Computed values

Task: estimate the AM05 result for Sc6InGaN8 (space group C2) (remark: doubtful: it includes the strain energy of another functional's geometry).
Answer: energy relative to the composition-weighted average of Sc<sub>3</sub>InN<sub>4</sub> and Sc<sub>3</sub>GaN<sub>4</sub> in their C2/c forms 7.200 meV per atom